DFT results

formula, space group, system, method, remark, result
stillwellite-type LaSiBO5, P31, "O-site F (F_{O}), site 3a at 0.55 0.4 0.67, in the growth that favours it most", r2SCAN with HSE06 band edges, further charges may be stable, formation energy with Fermi level at valence band top (charge +1) -2.91 eV; formation energy with Fermi level at valence band top (charge 0) 2.43 eV; formation energy with Fermi level at valence band top (charge -1) 6.95 eV
Cu3POSe3, Cm, "F on Se's site, site 2a at 1.0 0 0.36, in the growth that favours it most", r2SCAN with HSE06 band edges, -, formation energy with Fermi level at valence band top (charge +1) 1.21 eV; formation energy with Fermi level at valence band top (charge -1) 2.01 eV
Cu2HfTe2Se, C2/m, "Se antisite on the Te site (Se_{Te}), site 4i at 0.42 0 0.63, in the growth that favours it most", r2SCAN with HSE06 band edges, -, formation energy with Fermi level at valence band top (charge 0) 0.16 eV
beta-yttrium borohydride, -, "Y-site Ho (Ho_{Y}), in equilibrium with the phases into which the crystal would decompose", r2SCAN with HSE06 band edges, further charges may be stable, formation energy with Fermi level at valence band top (charge 0) 0.10 eV
ZnAl2GeN4, I-42m, "C on N's site, in equilibrium with the phases into which the crystal would decompose", r2SCAN with HSE06 band edges, -, formation energy with Fermi level at valence band top (charge +3) 2.73 eV; formation energy with Fermi level at valence band top (charge +2) 2.65 eV; formation energy with Fermi level at valence band top (charge +1) 2.71 eV; formation energy with Fermi level at valence band top (charge 0) 3.34 eV; formation energy with Fermi level at valence band top (charge -1) 5.24 eV
cubic yttrium oxide, Ia-3, "Y-site Ga (Ga_{Y}), site 8a at 0 0 0, in the growth that favours it most", r2SCAN with HSE06 band edges, -, formation energy with Fermi level at valence band top (charge +3) 0.01 eV; formation energy with Fermi level at valence band top (charge +1) 0.65 eV; formation energy with Fermi level at valence band top (charge 0) 1.56 eV; formation energy with Fermi level at valence band top (charge -1) 6.74 eV; formation energy with Fermi level at valence band top (charge -2) 10.93 eV
dibarium trisilicate, P21/c, "O-site N (N_{O}), site 4e at 0.5 0.65 0.71, in the growth that favours it most", r2SCAN with HSE06 band edges, -, formation energy with Fermi level at valence band top (charge +1) 2.56 eV; formation energy with Fermi level at valence band top (charge 0) 2.61 eV; formation energy with Fermi level at valence band top (charge -1) 4.82 eV
rocksalt lead telluride, -, "Pb-site Bi (Bi_{Pb}), in the growth that favours it most", r2SCAN+rVV10 with HSE06 band edges, further charges may be stable, formation energy with Fermi level at valence band top (charge +1) -0.46 eV; formation energy with Fermi level at valence band top (charge 0) 0.69 eV
BaCuSi2P3, P21/m, "P-site N (N_{P}), site 4f at 0.38 0.55 0.25, in the growth that favours it most", r2SCAN with HSE06 band edges, -, formation energy with Fermi level at valence band top (charge 0) 1.93 eV
zincblende gallium arsenide, F-43m, "Ga-site Co (Co_{Ga}), in the growth that favours it most", r2SCAN with HSE06 band edges, further charges may be stable, formation energy with Fermi level at valence band top (charge 0) 1.27 eV; formation energy with Fermi level at valence band top (charge -1) 1.45 eV; formation energy with Fermi level at valence band top (charge -2) 2.97 eV
WMoSe4, Cmm2, "W-site Nb (Nb_{W}), in the growth that favours it most", r2SCAN+rVV10 with HSE06 band edges, -, formation energy with Fermi level at valence band top (charge 0) 0.24 eV; formation energy with Fermi level at valence band top (charge -1) 0.34 eV
high-temperature barium germanate, -, "Ba-site Tm (Tm_{Ba}), in the growth that favours it most", r2SCAN with HSE06 band edges, -, formation energy with Fermi level at valence band top (charge +1) -2.14 eV; formation energy with Fermi level at valence band top (charge -1) 6.00 eV
In2AsP, P-4m2, "interstitial P, in the growth that favours it most", r2SCAN+rVV10 with HSE06 band edges, -, formation energy with Fermi level at valence band top (charge +1) 2.02 eV; formation energy with Fermi level at valence band top (charge 0) 2.68 eV; formation energy with Fermi level at valence band top (charge -1) 3.66 eV
Zn4V2O9, P21, "vanadium vacancy defect (Va_{V}), site 2a at 0.14 0.17 0.0, in the growth that favours it most", r2SCAN with HSE06 band edges, further charges may be stable, formation energy with Fermi level at valence band top (charge -5) 17.40 eV
rocksalt cadmium sulfide, Fm-3m, "S antisite on the Cd site (S_{Cd}), in the growth that favours it most", r2SCAN with HSE06 band edges, further charges may be stable, formation energy with Fermi level at valence band top (charge +2) -0.13 eV
IrSbAs, P21/c, "As-site C (C_{As}), in the growth that favours it most", r2SCAN with HSE06 band edges, further charges may be stable, formation energy with Fermi level at valence band top (charge +1) 2.99 eV; formation energy with Fermi level at valence band top (charge 0) 3.48 eV; formation energy with Fermi level at valence band top (charge -1) 3.88 eV